Calculated properties

## wollastonite-1A (calcium metasilicate)
r2SCAN meta-GGA results
phononic thermal conductivity κ_ph parallel to the crystallographic a axis at 600 K from the BTE at the r2SCAN level: 2.43 W/m·K
lattice contribution to the thermal conductivity along b at 600 K (Boltzmann transport, r2SCAN meta-GGA): 3.52 W/m·K
c-axis κ_lat at 600 K from first-principles Boltzmann transport (r²SCAN): 2.16 W/m·K
thermal-conductivity-weighted median phonon mean free path at 600 K from r2SCAN BTE calculations: 14.6 nm
κ_L (avg., isotopically pure, 600 K, r2SCAN-BTE): 2.70 W/m·K
r2SCAN BTE 4ph share of heat-carrying phonon scattering at T = 600 K: 16.0 %